Simulation summary

La4CSb2 (space group I4/mmm) | r2SCAN+rVV10 | permittivity at 633 nm (ε1) 8.2 | permittivity at 633 nm (ε2) 8.7
Cu3As (space group I-43d) | r2SCAN | permittivity at 633 nm (ε1) -2.4 | permittivity at 633 nm (ε2) 20
Al2ZnAu8 (space group C2/m) | r2SCAN | permittivity at 633 nm (ε1) -19 | permittivity at 633 nm (ε2) 23
SrCa2MgNi (space group P4/mmm) | r2SCAN | permittivity at 633 nm (ε1) -6.4 | permittivity at 633 nm (ε2) 11
ScIrPdSn (space group F-43m) | r2SCAN | permittivity at 633 nm (ε1) 5.9 | permittivity at 633 nm (ε2) 11
SrBa2GeO (space group P4/mmm) | r2SCAN+rVV10 | permittivity at 633 nm (ε1) 5.9 | permittivity at 633 nm (ε2) 11
Ca3Ru4Si4 (space group I-43m) | r2SCAN | permittivity at 633 nm (ε1) -2.5 | permittivity at 633 nm (ε2) 11
ordered Ta0.5Nb0.5Cr2 (space group F-43m) | r2SCAN | permittivity at 633 nm (ε1) 11 | permittivity at 633 nm (ε2) 49